| Formula | System | Theory | Remark | Result |
|---|---|---|---|---|
| Si₂H₆* dissociation to SiH₃SiH₂* + H* over Cl-precovered (10.3 nm⁻²), Si-terminated C54-TiSi₂(111) | A = 1.36 nm² | harmonic transition-state theory on rev-vdW-DF2 | this method missed its lab check on clean surfaces' barriers; the surface itself rearranges; the layer rearranges into a lower form than its reference; an adsorbed state may be short-lived; the layer rearranges into a higher form than its reference, and a lower one may exist; the layer has a lower arrangement that the search missed; the barrier may be too high, as the path starts above the reactants' lowest state; counts from the reactant's rearranged layer; the top may be too high, as its layer is in a higher form than the reactant's; may include a further rebuilding of the surface | base-10 logarithm of the per-site reverse rate constant in s⁻¹ at 300 °C and unit coverages -2.7 |
| gas-phase DEA reaction WCl₃(NH₂) + e⁻ → WCl₂(NH₂) + Cl⁻ | - | CCSD(T)//ωB97X-D3(BJ) | not checked against measurements | thermodynamic threshold energy at 0 K 0.16 eV |
| Mo(110)/amorphous SiO₂/Mo(110) with an excess of 1.8 O atoms nm⁻² | Si atom (bonded to 3 O at 1.66 to 1.67 Å and 1 Mo at 2.62 Å; 2.1 Å into the amorphous SiO2 from the electrode's outer plane) in a stack | r²SCAN ΔSCF | atoms' shifts narrowly missed their lab check; one small model of the interface; the stack has a lower, rebuilt form; the shift's zero is unsure by a few tenths of an eV; the frozen core made Si's shifts 12% too large in test molecules | Si 2p BE shift (reference: mean peak position in amorphous SiO₂, 3–5.5 Å from the metal) -2.12 eV |
| NiAl (CsCl prototype) with Ni replaced by Zn at the Σ5 [001](310) STGB | 3.86 at/nm² of solute | DFT-r2SCAN | the solute changed the boundary's structure | closest Zn-Ni approach 2.35 Å; closest Zn-Al approach 2.68 Å; minimum Zn-Zn distance 2.86 Å; expansion normal to the boundary relative to the clean boundary 0.15 Å |
| gaseous InMe2I | name: iododimethylindium | ωB97X-D3(BJ) | - | centre-to-ligand In–C distance 2.131 Å; internuclear separation R(In–I) 2.655 Å; C–In–C valence angle 136 °; C-In-I bond angle 112 ° |
| gas-phase dissociative electron attachment e⁻ + HfCp(NMe2)3 → Hf(NMe2)3 + Cp⁻ | - | r²SCAN-D4//ωB97X-D3(BJ) | not checked against measurements | thermodynamic threshold energy at 0 K 2.43 eV |
| clean Pt(111) surface | tricarbonyl(cycloheptatriene)molybdenum adsorbed, at a gas pressure of 10 Pa, in a 1.07 nm² simulation cell | transition-state theory on r²SCAN+rVV10 | a lower, reacted state exists; crowded by its periodic images; its electronic state is in doubt; the adsorbed molecule has a nearly broken bond | base-10 logarithm of the equilibrium fractional coverage of the intact adsorbate at 250 °C, without reactions 0.0 |
| aqueous cleavage of the Si-C bond of Si(OH)3-C2H5 (a cluster model of a low-k film, as made or after a plasma) by F⁻ | 3 additional explicit water molecules, 1 M etchant, associative mechanism | ωB97M-V/C-PCM//B3LYP-D4 | this method missed its lab check | activation free energy at 25 °C (largest rise from the reactants or any earlier minimum) 166.8 kJ/mol; common logarithm of the transition-state theory (TST) rate per bond per second in 1 molar etchant at 25 °C -16.4 |
| Zr(NEtMe)4 adsorbed on TiN(111), with a full layer of O in the places of the next N | undissociated, 0.68 molecules/nm² | rev-vdW-DF2 | not checked against measurements; an idealized termination; a bond of the surface opens | E_ad (negative values indicate attraction to the surface) -1.91 eV |
| Si(001)-2×1 with all other surface sites capped by H | band of the twist of SiH2 bonded to C and Ge (mixed with the rock of CH3 bonded to Si; one mode per cell) at the reacting site after the step SiH3CH3(g) → SiH2CH3* + H* (at the two atoms of one dimer (bare Ge and bare Ge)), simulation cell of 2.4 nm² | DFT-PBEsol | not checked against measurements; the product may have lower forms; rough, from few k-points | integrated IR absorption intensity per cell, summed over both in-plane polarisations 2.4 km/mol |
| CH₃OH* → CH₃* + OH* on Ir(111) precovered with 13.6 F atoms/nm² | A = 1.03 nm² | harmonic transition-state theory on RPBE//rev-vdW-DF2 | any barrier to entering the layer is left out; only an estimate, as no saddle converged | common logarithm of the reaction probability per surface collision from the gas phase at 300 °C, layer blocking not included -10.8 |
| amorphous multicomponent oxide with In, Ga and Zn cations in a mole ratio of 1:2:1 | O atom (bonded to 1 In and 3 Ga at 1.87 to 2.18 Å), undefected host, quenched structure no. 2 | LAK on r²SCAN geometries | such values missed their lab check; a learned potential made the glass | NQCC C_Q for ¹⁷O -3.00 MHz |